Relaxed structures from a DFT study of these cases:
- the etch step (*Si)3Si(OH) + H2O2(g) → (*Si)2Si(OH)2 + *Si(OH) (H2O2 breaking the Si-Si back bond) on Si(111), with one H on each top Si atom
- the etch step H2O2(g) → H2O (near the surface, with no covalent bond to it) + O (on a further Si), with the surface's Si-Si parted, and Si-H formed (the first reaction of H2O2 near the Si-Si back bond of (*Si)3Si(OH)) on Si(111), with one H on each top Si atom

They can include metastable forms, forms that only their symmetry keeps from distorting, and reference structures, such as a clean host or a free molecule. Many lattices were held, and may come from another functional. Learned potentials proposed many of the starting structures, and made any amorphous part.

A slab (20 H, 3 O and 54 Si atoms), relaxed in r2SCAN+rVV10 with the first 27 atoms held:
77
Lattice="11.531 0 0 -5.7655 9.9861 0 0 0 25" pbc="T T F"
H 1.922 1.11 6
H 5.765 1.11 6
H 9.609 1.11 6
H 0 4.438 6
H 3.844 4.438 6
H 7.687 4.438 6
H -1.922 7.767 6
H 1.922 7.767 6
H 5.766 7.767 6
Si 1.922 1.11 7.496
Si 5.765 1.11 7.496
Si 9.609 1.11 7.496
Si 0 4.438 7.496
Si 3.844 4.438 7.496
Si 7.687 4.438 7.496
Si -1.922 7.767 7.496
Si 1.922 7.767 7.496
Si 5.766 7.767 7.496
Si 0 0 8.28
Si 3.844 0 8.28
Si 7.687 0 8.28
Si -1.922 3.329 8.28
Si 1.922 3.329 8.28
Si 5.766 3.329 8.28
Si -3.844 6.657 8.28
Si 0 6.657 8.28
Si 3.844 6.657 8.28
Si -0.004 0.024 10.627
Si 7.69 0.025 10.626
Si -1.92 3.346 10.632
Si 1.94 3.334 10.641
Si 5.747 3.329 10.641
Si 0.028 6.635 10.641
Si 7.666 6.632 10.64
Si 3.843 6.673 10.649
Si -1.922 9.862 10.561
Si 3.841 2.06 11.258
Si 0.009 2.245 11.422
Si 7.683 2.245 11.422
Si -1.918 5.563 11.426
Si -3.866 8.861 11.39
Si 0.023 8.864 11.391
Si 3.843 8.904 11.418
Si 1.947 5.562 11.514
Si 5.744 5.563 11.509
H 3.958 4.131 12.741
Si 3.845 2.018 13.576
O 3.816 3.707 13.599
Si -3.81 8.971 13.723
Si -0.028 8.974 13.724
Si 0.019 2.316 13.775
Si 7.677 2.313 13.774
Si -1.916 5.601 13.777
Si 3.841 8.984 13.765
Si 1.912 5.728 13.912
Si 5.783 5.72 13.912
Si 1.921 1.167 14.522
Si 5.772 1.171 14.52
Si 9.614 1.218 14.524
Si -1.918 7.834 14.508
Si 1.871 7.955 14.536
Si 5.817 7.953 14.522
Si 0.011 4.532 14.572
Si 7.689 4.528 14.569
Si 3.842 5.048 15.11
O 3.81 3.602 15.942
H 1.986 1.118 16.011
H 5.709 1.127 16.01
H 9.612 1.19 16.019
H -1.92 7.857 16.003
H 1.844 8.037 16.029
H 5.842 8.029 16.018
H -0.061 4.473 16.064
H 7.756 4.471 16.061
H 3.97 6.943 16.431
O 3.857 5.992 16.505
H 3.816 3.742 16.894

A slab (20 H, 3 O and 54 Si atoms), relaxed in r2SCAN+rVV10 with the first 27 atoms held:
77
Lattice="11.531 0 0 -5.7655 9.9861 0 0 0 27.5" pbc="T T F"
H 1.922 1.11 6
H 5.765 1.11 6
H 9.609 1.11 6
H 0 4.438 6
H 3.844 4.438 6
H 7.687 4.438 6
H -1.922 7.767 6
H 1.922 7.767 6
H 5.766 7.767 6
Si 1.922 1.11 7.496
Si 5.765 1.11 7.496
Si 9.609 1.11 7.496
Si 0 4.438 7.496
Si 3.844 4.438 7.496
Si 7.687 4.438 7.496
Si -1.922 7.767 7.496
Si 1.922 7.767 7.496
Si 5.766 7.767 7.496
Si 0 0 8.28
Si 3.844 0 8.28
Si 7.687 0 8.28
Si -1.922 3.329 8.28
Si 1.922 3.329 8.28
Si 5.766 3.329 8.28
Si -3.844 6.657 8.28
Si 0 6.657 8.28
Si 3.844 6.657 8.28
Si 3.85 0.008 10.634
Si 7.686 0.007 10.631
Si 11.523 0 10.629
Si 1.923 3.34 10.63
Si 5.759 3.323 10.633
Si 9.612 3.32 10.63
Si 7.69 6.62 10.604
Si 0.005 6.663 10.628
Si 3.842 6.664 10.627
Si -3.843 8.841 11.338
Si 0.014 2.22 11.42
Si 3.831 2.229 11.439
Si 7.685 2.223 11.428
Si -1.911 5.542 11.408
Si 5.759 5.547 11.406
Si 1.926 5.556 11.421
Si 0.002 8.881 11.421
Si 3.84 8.88 11.423
Si 5.773 5.568 13.75
Si -3.84 8.624 13.656
Si 7.676 2.232 13.782
Si -0.044 2.272 13.769
Si 3.884 2.309 13.797
Si -1.921 5.544 13.755
Si 1.945 5.564 13.77
Si 0.006 8.905 13.772
Si 3.836 8.906 13.776
H 2.001 0.131 13.984
Si 0.001 4.483 14.527
Si 7.685 4.458 14.534
Si -1.879 7.743 14.537
Si 1.919 7.782 14.537
Si 5.757 1.128 14.563
Si 9.6 1.133 14.556
Si 3.882 4.512 14.613
Si 5.731 7.765 14.551
Si 1.914 1.575 14.824
H 9.609 1.132 16.048
H -0.017 4.474 16.019
H 7.693 4.475 16.027
H -1.957 7.754 16.026
H 1.917 7.783 16.03
H 5.813 7.773 16.038
H 5.774 1.112 16.054
O 3.931 4.625 16.231
O 1.891 1.34 16.357
H 3.843 3.82 16.842
H 2.988 2.009 17.289
O 3.702 2.553 17.745
H 3.347 2.776 18.611

A slab (20 H, 3 O and 54 Si atoms), relaxed in r2SCAN+rVV10 with the first 27 atoms held:
77
Lattice="11.531 0 0 -5.7655 9.9861 0 0 0 27.5" pbc="T T F"
H 1.922 1.11 6
H 5.765 1.11 6
H 9.609 1.11 6
H 0 4.438 6
H 3.844 4.438 6
H 7.687 4.438 6
H -1.922 7.767 6
H 1.922 7.767 6
H 5.766 7.767 6
Si 1.922 1.11 7.496
Si 5.765 1.11 7.496
Si 9.609 1.11 7.496
Si 0 4.438 7.496
Si 3.844 4.438 7.496
Si 7.687 4.438 7.496
Si -1.922 7.767 7.496
Si 1.922 7.767 7.496
Si 5.766 7.767 7.496
Si 0 0 8.28
Si 3.844 0 8.28
Si 7.687 0 8.28
Si -1.922 3.329 8.28
Si 1.922 3.329 8.28
Si 5.766 3.329 8.28
Si -3.844 6.657 8.28
Si 0 6.657 8.28
Si 3.844 6.657 8.28
Si 3.847 0.01 10.63
Si 7.688 0.001 10.629
Si 11.527 0.003 10.627
Si -1.92 3.326 10.629
Si 1.924 3.327 10.634
Si 5.764 3.325 10.629
Si -3.842 6.658 10.614
Si 0.007 6.66 10.629
Si 3.841 6.657 10.628
Si 0.003 2.22 11.427
Si 3.843 2.227 11.441
Si 7.688 2.219 11.417
Si 1.926 5.543 11.427
Si 5.769 5.548 11.388
Si -1.921 5.551 11.39
Si -3.842 8.876 11.388
Si 0.001 8.88 11.415
Si 3.842 8.875 11.416
Si 5.776 5.549 13.724
Si -1.936 5.556 13.73
Si -3.849 8.869 13.726
Si 0.003 2.21 13.787
Si 3.841 2.237 13.807
Si 7.685 2.22 13.767
Si 1.939 5.543 13.787
Si -0.001 8.882 13.766
Si 3.845 8.871 13.768
Si 1.927 1.08 14.522
Si 5.765 1.111 14.538
Si 9.604 1.105 14.53
Si 7.688 4.444 14.513
Si -0.02 4.451 14.489
Si -1.93 7.769 14.503
Si 1.917 7.768 14.529
Si 5.774 7.757 14.508
Si 3.887 4.47 14.579
H 1.916 0.946 16.009
H 5.785 1.098 16.033
H 9.601 1.104 16.026
H -0.141 4.511 15.985
H 7.699 4.467 16.007
H 5.798 7.745 16.002
H -1.951 7.761 15.999
H 1.912 7.775 16.027
O 4.108 4.631 16.202
H 3.343 4.567 16.8
O 1.753 3.035 17.163
H 1.061 4.786 17.237
O 1.789 4.373 17.74
H 1.405 2.523 17.908

A slab (20 H, 3 O and 54 Si atoms), relaxed in r2SCAN+rVV10 with the first 27 atoms held:
77
Lattice="11.531 0 0 -5.7655 9.9861 0 0 0 27.5" pbc="T T F"
H 1.922 1.11 6
H 5.765 1.11 6
H 9.609 1.11 6
H 0 4.438 6
H 3.844 4.438 6
H 7.687 4.438 6
H -1.922 7.767 6
H 1.922 7.767 6
H 5.766 7.767 6
Si 1.922 1.11 7.496
Si 5.765 1.11 7.496
Si 9.609 1.11 7.496
Si 0 4.438 7.496
Si 3.844 4.438 7.496
Si 7.687 4.438 7.496
Si -1.922 7.767 7.496
Si 1.922 7.767 7.496
Si 5.766 7.767 7.496
Si 0 0 8.28
Si 3.844 0 8.28
Si 7.687 0 8.28
Si -1.922 3.329 8.28
Si 1.922 3.329 8.28
Si 5.766 3.329 8.28
Si -3.844 6.657 8.28
Si 0 6.657 8.28
Si 3.844 6.657 8.28
Si 3.85 0.008 10.634
Si 7.687 0.007 10.631
Si 11.524 0.001 10.629
Si -1.918 3.32 10.63
Si 1.924 3.34 10.63
Si 5.76 3.323 10.632
Si 7.69 6.62 10.605
Si 0.005 6.663 10.628
Si 3.843 6.664 10.627
Si -3.842 8.842 11.339
Si 0.015 2.22 11.421
Si 3.831 2.229 11.438
Si 7.686 2.223 11.428
Si -1.91 5.542 11.408
Si 5.76 5.546 11.407
Si 1.927 5.556 11.421
Si 0.002 8.881 11.421
Si 3.841 8.88 11.423
Si -3.84 8.625 13.658
Si 7.678 2.231 13.781
Si -0.043 2.274 13.771
Si 3.886 2.307 13.796
Si -1.921 5.545 13.755
Si 1.944 5.564 13.771
Si 5.773 5.566 13.752
Si 0.007 8.905 13.771
Si 3.837 8.906 13.776
H 1.989 0.13 13.995
Si 0.001 4.485 14.529
Si 7.686 4.456 14.534
Si -1.878 7.744 14.538
Si 1.921 7.782 14.536
Si 5.76 1.127 14.563
Si 9.602 1.133 14.556
Si 3.879 4.509 14.612
Si 5.732 7.763 14.551
Si 1.917 1.579 14.827
H 9.609 1.13 16.048
H -0.016 4.476 16.021
H 7.695 4.472 16.027
H -1.955 7.755 16.027
H 1.918 7.784 16.029
H 5.813 7.774 16.038
H 5.777 1.11 16.054
O 3.917 4.621 16.231
O 1.899 1.352 16.362
H 3.864 3.81 16.835
H 3.029 1.991 17.279
O 3.766 2.514 17.722
H 3.451 2.71 18.609

A slab (20 H, 3 O and 54 Si atoms), relaxed in r2SCAN+rVV10 with the first 27 atoms held:
77
Lattice="11.531 0 0 -5.7655 9.9861 0 0 0 27.5" pbc="T T F"
H 1.922 1.11 6
H 5.765 1.11 6
H 9.609 1.11 6
H 0 4.438 6
H 3.844 4.438 6
H 7.687 4.438 6
H -1.922 7.767 6
H 1.922 7.767 6
H 5.766 7.767 6
Si 1.922 1.11 7.496
Si 5.765 1.11 7.496
Si 9.609 1.11 7.496
Si 0 4.438 7.496
Si 3.844 4.438 7.496
Si 7.687 4.438 7.496
Si -1.922 7.767 7.496
Si 1.922 7.767 7.496
Si 5.766 7.767 7.496
Si 0 0 8.28
Si 3.844 0 8.28
Si 7.687 0 8.28
Si -1.922 3.329 8.28
Si 1.922 3.329 8.28
Si 5.766 3.329 8.28
Si -3.844 6.657 8.28
Si 0 6.657 8.28
Si 3.844 6.657 8.28
Si 0.003 0 10.626
Si 7.687 0.001 10.627
Si -1.922 3.328 10.628
Si 1.922 3.33 10.628
Si 5.767 3.327 10.627
Si -3.841 6.656 10.628
Si 0.002 6.655 10.629
Si 3.844 6.657 10.627
Si -1.924 9.984 10.626
Si 0.001 2.219 11.413
Si 3.844 2.218 11.406
Si 7.689 2.219 11.417
Si -1.92 5.546 11.417
Si 1.926 5.547 11.421
Si 5.766 5.546 11.407
Si -3.844 8.874 11.418
Si -0.001 8.876 11.407
Si 3.846 8.877 11.406
Si 0.003 2.218 13.763
Si 3.844 2.207 13.753
Si 7.686 2.22 13.768
Si -1.918 5.545 13.767
Si 1.936 5.537 13.778
Si 5.768 5.541 13.756
Si -3.843 8.874 13.77
Si -0.009 8.882 13.754
Si 3.847 8.88 13.754
Si 1.923 1.107 14.528
Si 5.766 1.108 14.528
Si 9.611 1.11 14.523
Si 0.003 4.435 14.529
Si 3.863 4.411 14.542
Si 7.691 4.439 14.529
Si -1.919 7.763 14.528
Si 1.918 7.774 14.496
Si 5.763 7.761 14.52
H 1.925 1.112 16.022
H 5.762 1.098 16.022
H 9.614 1.1 16.018
H -0.008 4.425 16.025
H 7.688 4.443 16.024
H -1.91 7.767 16.023
H 1.893 7.834 15.995
H 5.747 7.759 16.018
O 3.884 4.283 16.197
H 4.045 5.102 16.71
H 2.23 4.852 17.293
H 3.005 7.12 17.253
O 1.997 5.634 17.827
O 3.263 6.35 17.79

A slab (20 H, 3 O and 54 Si atoms), relaxed in r2SCAN+rVV10 with the first 27 atoms held:
77
Lattice="11.531 0 0 -5.7655 9.9861 0 0 0 27.5" pbc="T T F"
H 1.922 1.11 6
H 5.765 1.11 6
H 9.609 1.11 6
H 0 4.438 6
H 3.844 4.438 6
H 7.687 4.438 6
H -1.922 7.767 6
H 1.922 7.767 6
H 5.766 7.767 6
Si 1.922 1.11 7.496
Si 5.765 1.11 7.496
Si 9.609 1.11 7.496
Si 0 4.438 7.496
Si 3.844 4.438 7.496
Si 7.687 4.438 7.496
Si -1.922 7.767 7.496
Si 1.922 7.767 7.496
Si 5.766 7.767 7.496
Si 0 0 8.28
Si 3.844 0 8.28
Si 7.687 0 8.28
Si -1.922 3.329 8.28
Si 1.922 3.329 8.28
Si 5.766 3.329 8.28
Si -3.844 6.657 8.28
Si 0 6.657 8.28
Si 3.844 6.657 8.28
Si 3.845 0 10.628
Si 7.688 0.001 10.628
Si 1.923 3.329 10.628
Si 5.767 3.329 10.627
Si 9.607 3.328 10.627
Si -3.845 6.661 10.626
Si 0.002 6.657 10.629
Si 3.842 6.657 10.628
Si -5.764 9.984 10.627
Si 0 2.217 11.407
Si 3.845 2.221 11.411
Si 7.688 2.219 11.416
Si -1.923 5.549 11.405
Si 1.924 5.544 11.42
Si 5.766 5.549 11.408
Si -3.841 8.878 11.418
Si 0.002 8.876 11.415
Si 3.845 8.876 11.413
Si -0.001 2.212 13.754
Si 3.85 2.223 13.762
Si 7.686 2.22 13.766
Si 1.937 5.54 13.778
Si -1.931 5.552 13.751
Si 5.774 5.555 13.755
Si -3.841 8.878 13.771
Si 0.003 8.876 13.765
Si 3.846 8.874 13.763
Si 1.926 1.114 14.522
Si 5.767 1.106 14.529
Si 9.608 1.108 14.523
Si -0.009 4.436 14.493
Si 3.875 4.439 14.549
Si 7.688 4.439 14.526
Si -1.917 7.765 14.527
Si 1.925 7.765 14.526
Si 5.769 7.769 14.529
H 1.918 1.127 16.02
H 5.767 1.102 16.023
H 9.619 1.111 16.018
H -0.076 4.431 15.992
H 7.698 4.448 16.02
H -1.912 7.754 16.022
H 1.928 7.785 16.021
H 5.766 7.766 16.023
O 3.998 4.498 16.202
H 3.364 3.966 16.725
H 1.089 3.84 17.284
H 2.644 5.674 17.263
O 1.892 4.03 17.799
O 1.852 5.484 17.8

A slab (20 H, 3 O and 54 Si atoms), relaxed in r2SCAN+rVV10 with the first 27 atoms held:
77
Lattice="11.531 0 0 -5.7655 9.9861 0 0 0 27.5" pbc="T T F"
H 1.922 1.11 6
H 5.765 1.11 6
H 9.609 1.11 6
H 0 4.438 6
H 3.844 4.438 6
H 7.687 4.438 6
H -1.922 7.767 6
H 1.922 7.767 6
H 5.766 7.767 6
Si 1.922 1.11 7.496
Si 5.765 1.11 7.496
Si 9.609 1.11 7.496
Si 0 4.438 7.496
Si 3.844 4.438 7.496
Si 7.687 4.438 7.496
Si -1.922 7.767 7.496
Si 1.922 7.767 7.496
Si 5.766 7.767 7.496
Si 0 0 8.28
Si 3.844 0 8.28
Si 7.687 0 8.28
Si -1.922 3.329 8.28
Si 1.922 3.329 8.28
Si 5.766 3.329 8.28
Si -3.844 6.657 8.28
Si 0 6.657 8.28
Si 3.844 6.657 8.28
Si 3.845 0.001 10.628
Si 7.688 0 10.628
Si 1.924 3.329 10.629
Si 5.766 3.328 10.627
Si 9.607 3.329 10.626
Si -3.844 6.662 10.624
Si 0.007 6.656 10.631
Si 3.842 6.656 10.63
Si 5.765 9.982 10.626
Si 0.001 2.217 11.402
Si 3.846 2.221 11.414
Si 7.687 2.219 11.415
Si 1.928 5.542 11.433
Si 5.767 5.548 11.405
Si -1.922 5.551 11.4
Si -3.842 8.879 11.415
Si 0.002 8.876 11.413
Si 3.844 8.875 11.414
Si -0.002 2.206 13.749
Si -1.936 5.556 13.745
Si 3.848 2.234 13.765
Si 7.684 2.221 13.765
Si 1.945 5.541 13.796
Si 5.773 5.555 13.75
Si -3.845 8.88 13.767
Si 0.005 8.879 13.763
Si 3.844 8.871 13.764
Si 1.929 1.116 14.52
Si 5.762 1.109 14.526
Si 9.606 1.106 14.518
Si -0.015 4.435 14.476
Si 7.687 4.441 14.522
Si -1.918 7.77 14.52
Si 1.921 7.769 14.536
Si 5.768 7.767 14.528
Si 3.885 4.444 14.576
H 1.913 1.127 16.018
H 5.77 1.099 16.021
H 9.621 1.114 16.015
H -0.119 4.41 15.978
H 7.701 4.452 16.016
H -1.92 7.756 16.015
H 1.924 7.794 16.029
H 5.77 7.764 16.022
O 4.06 4.485 16.211
H 3.283 4.313 16.776
H 1.036 4.032 17.13
O 1.777 4.178 17.752
O 1.64 5.61 17.967
H 1.386 5.619 18.901

A slab (20 H, 3 O and 54 Si atoms), relaxed in r2SCAN+rVV10 with the first 27 atoms held:
77
Lattice="11.531 0 0 -5.7655 9.9861 0 0 0 27.5" pbc="T T F"
H 1.922 1.11 6
H 5.765 1.11 6
H 9.609 1.11 6
H 0 4.438 6
H 3.844 4.438 6
H 7.687 4.438 6
H -1.922 7.767 6
H 1.922 7.767 6
H 5.766 7.767 6
Si 1.922 1.11 7.496
Si 5.765 1.11 7.496
Si 9.609 1.11 7.496
Si 0 4.438 7.496
Si 3.844 4.438 7.496
Si 7.687 4.438 7.496
Si -1.922 7.767 7.496
Si 1.922 7.767 7.496
Si 5.766 7.767 7.496
Si 0 0 8.28
Si 3.844 0 8.28
Si 7.687 0 8.28
Si -1.922 3.329 8.28
Si 1.922 3.329 8.28
Si 5.766 3.329 8.28
Si -3.844 6.657 8.28
Si 0 6.657 8.28
Si 3.844 6.657 8.28
Si 3.845 0.003 10.628
Si 7.688 0 10.629
Si -1.922 3.328 10.627
Si 1.924 3.327 10.629
Si 5.767 3.327 10.627
Si -3.844 6.661 10.622
Si 0.005 6.658 10.63
Si 3.843 6.656 10.629
Si -5.766 9.985 10.627
Si 0.001 2.218 11.413
Si 3.846 2.222 11.419
Si 7.688 2.218 11.416
Si 1.927 5.542 11.423
Si 5.768 5.547 11.404
Si -1.923 5.55 11.399
Si -3.842 8.878 11.41
Si 0.002 8.878 11.414
Si 3.844 8.875 11.416
Si -1.935 5.556 13.743
Si 5.772 5.551 13.749
Si 0.003 2.206 13.765
Si 3.846 2.234 13.772
Si 7.686 2.219 13.766
Si 1.942 5.542 13.782
Si -3.845 8.88 13.758
Si 0.002 8.881 13.764
Si 3.846 8.872 13.767
Si 1.932 1.108 14.526
Si 5.763 1.111 14.53
Si 9.608 1.107 14.524
Si -0.013 4.441 14.478
Si 7.688 4.44 14.521
Si -1.922 7.77 14.516
Si 1.92 7.767 14.528
Si 5.772 7.764 14.524
Si 3.878 4.449 14.575
H 1.926 1.09 16.019
H 5.768 1.103 16.025
H 9.612 1.11 16.02
H -0.104 4.449 15.983
H 7.704 4.452 16.015
H -1.925 7.76 16.012
H 1.915 7.773 16.025
H 5.779 7.766 16.018
O 4.043 4.522 16.21
H 3.26 4.42 16.785
H 1.038 4.566 17.218
O 1.796 4.383 17.808
O 1.619 2.956 18.019
H 1.43 2.946 18.968

A slab (20 H, 3 O and 54 Si atoms), relaxed in r2SCAN+rVV10 with the first 27 atoms held:
77
Lattice="11.531 0 0 -5.7655 9.9861 0 0 0 25" pbc="T T F"
H 1.922 1.11 6
H 5.765 1.11 6
H 9.609 1.11 6
H 0 4.438 6
H 3.844 4.438 6
H 7.687 4.438 6
H -1.922 7.767 6
H 1.922 7.767 6
H 5.766 7.767 6
Si 1.922 1.11 7.496
Si 5.765 1.11 7.496
Si 9.609 1.11 7.496
Si 0 4.438 7.496
Si 3.844 4.438 7.496
Si 7.687 4.438 7.496
Si -1.922 7.767 7.496
Si 1.922 7.767 7.496
Si 5.766 7.767 7.496
Si 0 0 8.28
Si 3.844 0 8.28
Si 7.687 0 8.28
Si -1.922 3.329 8.28
Si 1.922 3.329 8.28
Si 5.766 3.329 8.28
Si -3.844 6.657 8.28
Si 0 6.657 8.28
Si 3.844 6.657 8.28
Si 3.856 0.029 10.641
Si 1.907 3.322 10.649
Si 5.757 3.344 10.641
Si 9.588 3.314 10.626
Si 0.034 6.642 10.641
Si 3.848 6.638 10.641
Si -3.736 6.717 10.561
Si 1.908 9.975 10.632
Si 5.743 9.977 10.626
Si 5.902 5.63 11.259
Si -0.025 2.206 11.417
Si 7.662 2.208 11.423
Si -1.9 5.534 11.393
Si -3.842 8.902 11.388
Si -0.01 8.863 11.428
Si 3.826 8.855 11.421
Si 3.819 2.23 11.507
Si 1.923 5.518 11.514
H 4.212 4.419 12.759
O 4.445 4.85 13.594
Si 5.936 5.649 13.578
Si -2.025 5.521 13.726
Si -3.908 8.801 13.721
Si -0.099 2.17 13.764
Si 7.598 2.179 13.775
Si -0.044 8.842 13.779
Si 3.768 8.811 13.773
Si 3.703 2.119 13.913
Si 1.758 5.462 13.91
Si 1.782 0.975 14.515
Si 9.516 1.049 14.522
Si -0.193 4.389 14.541
Si 7.631 4.4 14.521
Si -1.98 7.729 14.509
Si 5.716 7.742 14.521
Si 5.686 1.06 14.571
Si 1.848 7.706 14.572
Si 3.313 4.14 15.111
O 4.543 4.901 15.945
H 1.724 0.912 16.011
H 9.54 1.064 16.018
H -0.272 4.366 16.034
H 7.638 4.476 16.011
H -2.003 7.722 16.004
H 5.789 7.71 16.009
H 5.766 1.034 16.064
H 1.865 7.799 16.064
H 1.785 3.022 16.44
O 2.51 3.647 16.508
H 4.426 4.814 16.897
